Calculated properties

In experiments on SnP (Fm-3m), a = 5.536 Å (NaCl type, high-pressure phase quenched to ambient, powder X-ray diffraction). When rock-salt tin monophosphide is calculated with r²SCAN, the lattice constant a is 5.5516 Å. When layered hexagonal GaN alloyed with La (33.3% of the cation sublattice), flat layers imposed (on a wurtzite-phase (0001) template at +1% epitaxial strain, single quasirandom Ga$_{32}$La$_{16}$N$_{48}$ supercell) is calculated with LDA (remark: not checked against measurements), the lattice constant a is 3.428 Å and the lattice constant c is 5.754 Å. When layered hexagonal (held flat) GaN with B on 8.33% of the cation sites (clamped to the wurtzite phase's (0001) plane at +3% biaxial strain, one quasi-random Ga44B4N48 cell) is calculated with r2SCAN+rVV10 (remark: not checked against measurements), the lattice constant a is 3.219 Å and the lattice constant c is 4.907 Å. When zinc blende AlN with Ca on 18.8% of the cation sites and compensating vacancies on 6.25% of the N sites (stress-free, one quasi-random Al39Ca9N45 cell) is calculated with r²SCAN (remark: not checked against measurements), the lattice constant a is 4.539 Å. We ran r²SCAN on wurtzite AlN co-doped with Ga (16.7% of cation sites) and Y (16.7% of cation sites) (σ = 0, single SQS configuration, Al$_{32}$Ga$_8$Y$_8$N$_{48}$) (remark: not checked against measurements) and found that its lattice constant a is 3.240 Å and its lattice constant c is 5.122 Å. We ran LDA on Sn-doped polar orthorhombic Hf$_{0.5}$Zr$_{0.5}$O$_2$ (Pca2₁) with Sn on 6.25% of cation sites ((001) thin film under -2% biaxial strain, one quasirandom Hf$_{15}$Zr$_{15}$Sn$_2$O$_{64}$ supercell) (remark: not checked against measurements) and found that its lattice constant a is 5.097 Å, its lattice constant b is 4.896 Å and its lattice constant c is 5.088 Å. We ran LDA on polar o-ZrO$_2$ with 6.25% of the cations replaced by In and 1.56% of the O sites left vacant as compensation ((111) thin film under 0% biaxial strain, one quasirandom Zr$_{30}$In$_2$O$_{63}$ supercell) (remark: not checked against measurements) and found that its lattice constant a is 5.220 Å, its lattice constant b is 5.024 Å and its lattice constant c is 5.045 Å. We ran LDA on perovskite-type CaHfO$_3$ (biaxially strained (111) film, ε = -2%, space group P21/c, pseudo-cubic frame with a ≤ b ≤ c) (remark: not checked against measurements) and found that its lattice constant a is 3.881 Å, its lattice constant b is 3.932 Å, its lattice constant c is 3.932 Å, its volume per formula unit is 59.94 Å³, its mean bond angle at the anions that join octahedra is 144.3 degrees and its largest deviation of a cell angle from 90° is 2.1 degrees. In experiments on Rh (fcc, Fm-3m) at ambient pressure, a = 3.805 Å. When cubic Rh (rhodium) [Fm-3m, No. 225] (P = 4 GPa, hydrostatic and constant) is calculated with PBEsol, the lattice constant a is 3.764 Å. When perovskite SrTiO$_3$ with 1 Sr replaced by La and 1 Ti by Al in a supercell of 4 formula units (configuration: lowest energy found, film orientation: (110), biaxial strain: +2%, space group: P1, axes: pseudocubic with a ≤ b) is calculated with PBEsol (remark: not checked against measurements; for one orientation of the dopants), the lattice constant a is 3.868 Å, the lattice constant b is 3.875 Å, the lattice constant c is 3.937 Å, the volume per formula unit is 58.98 Å³, the mean bond angle at the anions that join octahedra is 169.2 degrees and the largest deviation of a cell angle from 90° is 2.0 degrees. When wurtzite GaN alloyed with Gd at 8.33% of the cation sites ((0001) thin film under 0% biaxial strain, one quasirandom Ga$_{44}$Gd$_4$N$_{48}$ supercell) is calculated with r2SCAN+rVV10 (remark: not checked against measurements), the lattice constant a is 3.235 Å and the lattice constant c is 5.220 Å. When rock-salt MgO with 5 Be for Mg in 16 formula units (one quasi-random cell, stress-free, space group P1, pseudocubic axes a ≤ b ≤ c) is calculated with LDA (remark: not checked against measurements), the lattice constant a is 3.987 Å, the lattice constant b is 4.140 Å, the lattice constant c is 4.239 Å, the volume per formula unit is 17.48 Å³ and the largest deviation of a cell angle from 90° is 1.7 degrees.